First-principles data

| Compound | Symmetry | Functional | Energy of formation [eV per atom] |
|---|---|---|---|
| Li2Cu2SeTe | P4mm | DFT (PBEsol) | -0.6 |